Simulation summary

PBEsol ΔSCF on r²SCAN+rVV10 geometries gives an O atom (bonded to C and Hf; one of 2 alike) of intact adsorbed Hf(OMe)4 on dried a-SiO2 with strained, exposed Si atoms and 1.4 free OH groups per nm² (surface coverage 0.69 nm⁻²) (remark: its lab check passed, but had no case like this; one small patch, and a learned potential made the glass; the surface is metastable, as it has a lower form; at best metastable, as a reacted form is lower) an O 1s binding energy (referenced to the vacuum level of the adsorbate-free surface, calibrated to one measured line) of 538.01 eV and an O 1s binding energy shift relative to the substrate peak of -0.16 eV.